Calculated properties

La4SbSeS2 (P2/m)
functional: r2SCAN+rVV10
density of states at the Fermi level: 0.44 per eV per atom